## C (Fd-3m)
vdW-DF2 results
remark: without LO-TO splitting
maximum zone-center phonon frequency (no LO-TO splitting): 1248 cm-1
lab value: highest zone-centre phonon = 1332 cm⁻¹ (diamond, single crystal, T2g, Raman)